DFT results

orthorhombic Ni<sub>5</sub>Ga<sub>3</sub>Ge<sub>2</sub> (space group Cmcm)
functional: r²SCAN
average atomic basin volume of nickel from Bader analysis: 11.7 Å³
average atomic basin volume of gallium from Bader analysis: 13.3 Å³
average atomic basin volume of germanium from Bader analysis: 14.7 Å³

Ti6Rh2Al (space group C2/m)
functional: r²SCAN
average atomic basin volume of titanium from Bader analysis: 13.3 Å³
average atomic basin volume of rhodium from Bader analysis: 23.8 Å³
average atomic basin volume of aluminum from Bader analysis: 13.8 Å³

monoclinic C<sub>14</sub>H<sub>14</sub>Cl<sub>2</sub>Zr (space group C2/c)
functional: r²SCAN+rVV10
average atomic basin volume of zirconium from Bader analysis: 12.4 Å³
average atomic basin volume of carbon from Bader analysis: 11.1 Å³
average atomic basin volume of hydrogen from Bader analysis: 6.5 Å³
average atomic basin volume of chlorine from Bader analysis: 32.5 Å³

cubic Hf<sub>3</sub>Ag (space group Pm-3n)
functional: r²SCAN
average atomic basin volume of hafnium from Bader analysis: 18.9 Å³
average atomic basin volume of silver from Bader analysis: 25.4 Å³

cubic KCaHfSbO<sub>6</sub> (space group F-43m)
functional: r²SCAN
average atomic basin volume of potassium from Bader analysis: 15.6 Å³
average atomic basin volume of calcium from Bader analysis: 13.4 Å³
average atomic basin volume of hafnium from Bader analysis: 9.6 Å³
average atomic basin volume of antimony from Bader analysis: 8.4 Å³
average atomic basin volume of oxygen from Bader analysis: 13.8 Å³

tetragonal BaRhPtGe<sub>2</sub> (space group I-4m2)
functional: r²SCAN
average atomic basin volume of barium from Bader analysis: 26.9 Å³
average atomic basin volume of rhodium from Bader analysis: 19.2 Å³
average atomic basin volume of platinum from Bader analysis: 22.5 Å³
average atomic basin volume of germanium from Bader analysis: 20.7 Å³

tetragonal Pd<sub>4</sub>Cu<sub>3</sub>Ag (space group P4/mmm)
functional: r²SCAN
average atomic basin volume of palladium from Bader analysis: 15.9 Å³
average atomic basin volume of copper from Bader analysis: 11.2 Å³
average atomic basin volume of silver from Bader analysis: 14.9 Å³

Rb2Si4O9 (space group P63/m)
functional: r²SCAN
average atomic basin volume of rubidium from Bader analysis: 23.1 Å³
average atomic basin volume of silicon from Bader analysis: 2.7 Å³
average atomic basin volume of oxygen from Bader analysis: 14.6 Å³

BaCo2Ge2 (space group I4/mmm)
functional: r²SCAN
average atomic basin volume of barium from Bader analysis: 26.1 Å³
average atomic basin volume of cobalt from Bader analysis: 14.8 Å³
average atomic basin volume of germanium from Bader analysis: 22.6 Å³

monoclinic Rb<sub>2</sub>CeAc<sub>2</sub>O<sub>6</sub> (space group C2/m)
functional: r²SCAN
average atomic basin volume of rubidium from Bader analysis: 27.8 Å³
average atomic basin volume of cerium from Bader analysis: 16.6 Å³
average atomic basin volume of actinium from Bader analysis: 23.5 Å³
average atomic basin volume of oxygen from Bader analysis: 18.6 Å³

tetragonal BaCa<sub>8</sub> (space group I4/mmm)
functional: r²SCAN
average atomic basin volume of barium from Bader analysis: 43.0 Å³
average atomic basin volume of calcium from Bader analysis: 43.5 Å³

monoclinic SrTe<sub>3</sub>O<sub>8</sub> (space group C2/c)
functional: r²SCAN
average atomic basin volume of strontium from Bader analysis: 16.5 Å³
average atomic basin volume of tellurium from Bader analysis: 14.4 Å³
average atomic basin volume of oxygen from Bader analysis: 14.3 Å³

rhombohedral TlCd(NO<sub>2</sub>)<sub>3</sub> (space group R3)
functional: r²SCAN
average atomic basin volume of thallium from Bader analysis: 28.8 Å³
average atomic basin volume of cadmium from Bader analysis: 14.3 Å³
average atomic basin volume of nitrogen from Bader analysis: 8.9 Å³
average atomic basin volume of oxygen from Bader analysis: 13.9 Å³

tetragonal ZrTaPd<sub>14</sub> (space group P4/mmm)
functional: r²SCAN
average atomic basin volume of zirconium from Bader analysis: 11.9 Å³
average atomic basin volume of tantalum from Bader analysis: 12.7 Å³
average atomic basin volume of palladium from Bader analysis: 15.7 Å³

rhombohedral Ac<sub>6</sub>TcO<sub>12</sub> (space group R-3)
functional: r²SCAN
average atomic basin volume of actinium from Bader analysis: 22.4 Å³
average atomic basin volume of technetium from Bader analysis: 9.6 Å³
average atomic basin volume of oxygen from Bader analysis: 15.8 Å³

monoclinic La<sub>3</sub>Ni<sub>2</sub>Ga (space group P2<sub>1</sub>/c)
functional: r²SCAN
average atomic basin volume of lanthanum from Bader analysis: 26.2 Å³
average atomic basin volume of nickel from Bader analysis: 21.7 Å³
average atomic basin volume of gallium from Bader analysis: 27.6 Å³

monoclinic Na<sub>2</sub>NpO<sub>3</sub> (space group C2/m)
functional: r²SCAN+U
average atomic basin volume of sodium from Bader analysis: 8.6 Å³
average atomic basin volume of neptunium from Bader analysis: 16.7 Å³
average atomic basin volume of oxygen from Bader analysis: 17.1 Å³

CaC2-type LaC<sub>2</sub>
functional: r²SCAN
average atomic basin volume of lanthanum from Bader analysis: 20.7 Å³
average atomic basin volume of carbon from Bader analysis: 15.4 Å³

CsNaTl2Br8 (space group I-4)
functional: r²SCAN+rVV10
average atomic basin volume of cesium from Bader analysis: 36.0 Å³
average atomic basin volume of sodium from Bader analysis: 11.3 Å³
average atomic basin volume of thallium from Bader analysis: 22.8 Å³
average atomic basin volume of bromine from Bader analysis: 40.8 Å³

cubic PdAu<sub>2</sub>Bi (space group F-43m)
functional: r²SCAN
average atomic basin volume of palladium from Bader analysis: 17.6 Å³
average atomic basin volume of gold from Bader analysis: 19.9 Å³
average atomic basin volume of bismuth from Bader analysis: 20.0 Å³

orthorhombic TiW<sub>2</sub> (space group Fmmm)
functional: r²SCAN
average atomic basin volume of titanium from Bader analysis: 11.0 Å³
average atomic basin volume of tungsten from Bader analysis: 18.5 Å³

trigonal PdTeSe (space group P3m1)
functional: r²SCAN+rVV10
average atomic basin volume of palladium from Bader analysis: 17.2 Å³
average atomic basin volume of tellurium from Bader analysis: 25.8 Å³
average atomic basin volume of selenium from Bader analysis: 23.0 Å³

orthorhombic Ba<sub>2</sub>Ga<sub>6</sub>O<sub>11</sub> (space group Pnnm)
functional: r²SCAN
average atomic basin volume of barium from Bader analysis: 24.6 Å³
average atomic basin volume of gallium from Bader analysis: 8.2 Å³
average atomic basin volume of oxygen from Bader analysis: 14.5 Å³

tetragonal Gd<sub>2</sub>Pd<sub>2</sub>In (space group P4/mbm)
functional: r²SCAN
average atomic basin volume of gadolinium from Bader analysis: 17.9 Å³
average atomic basin volume of palladium from Bader analysis: 24.4 Å³
average atomic basin volume of indium from Bader analysis: 27.7 Å³

BaCaPd8B2 (space group P6/mmm)
functional: r²SCAN
average atomic basin volume of barium from Bader analysis: 23.9 Å³
average atomic basin volume of calcium from Bader analysis: 13.1 Å³
average atomic basin volume of palladium from Bader analysis: 18.5 Å³
average atomic basin volume of boron from Bader analysis: 7.2 Å³

triclinic Mn(O<sub>2</sub>)F<sub>4</sub> (space group P-1)
functional: r²SCAN+rVV10
average atomic basin volume of manganese from Bader analysis: 6.8 Å³
average atomic basin volume of oxygen from Bader analysis: 12.9 Å³
average atomic basin volume of fluorine from Bader analysis: 13.8 Å³

hexagonal Nd<sub>3</sub>CoGaS<sub>7</sub> (space group P6<sub>3</sub>)
functional: r²SCAN
average atomic basin volume of neodymium from Bader analysis: 18.7 Å³
average atomic basin volume of cobalt from Bader analysis: 10.8 Å³
average atomic basin volume of gallium from Bader analysis: 11.7 Å³
average atomic basin volume of sulfur from Bader analysis: 26.4 Å³

monoclinic LiErP<sub>4</sub>O<sub>12</sub> (space group C2/c)
functional: r²SCAN
average atomic basin volume of lithium from Bader analysis: 3.1 Å³
average atomic basin volume of erbium from Bader analysis: 12.4 Å³
average atomic basin volume of phosphorus from Bader analysis: 2.8 Å³
average atomic basin volume of oxygen from Bader analysis: 15.7 Å³

rhombohedral Ca<sub>4</sub>MgAl<sub>2</sub> (space group R-3m)
functional: r²SCAN
average atomic basin volume of calcium from Bader analysis: 17.9 Å³
average atomic basin volume of magnesium from Bader analysis: 21.5 Å³
average atomic basin volume of aluminum from Bader analysis: 59.9 Å³

monoclinic Nb<sub>3</sub>NiSi<sub>3</sub> (space group C2/m)
functional: r²SCAN
average atomic basin volume of niobium from Bader analysis: 14.5 Å³
average atomic basin volume of nickel from Bader analysis: 12.9 Å³
average atomic basin volume of silicon from Bader analysis: 15.1 Å³

cubic SrRh<sub>4</sub>Sb<sub>12</sub> (space group Im-3)
functional: r²SCAN
average atomic basin volume of strontium from Bader analysis: 19.8 Å³
average atomic basin volume of rhodium from Bader analysis: 19.7 Å³
average atomic basin volume of antimony from Bader analysis: 26.4 Å³

rhombohedral LaGaTe<sub>2</sub> (space group R-3m)
functional: r²SCAN+rVV10
average atomic basin volume of lanthanum from Bader analysis: 23.8 Å³
average atomic basin volume of gallium from Bader analysis: 23.9 Å³
average atomic basin volume of tellurium from Bader analysis: 43.9 Å³